DFT results

Compound & Symmetry & Method & Width of the hyperbolic region [eV] & Average interband ε₂ between 800 and 2500 nm \\
\hline
LaCuZn3 & Cmcm & DFT-r2SCAN & 0.00 & 54 \\